formula, symmetry, functional, V/N [Å³/atom]
CaNiSe2, "Cmcm, No. 63", r2SCAN, 22.7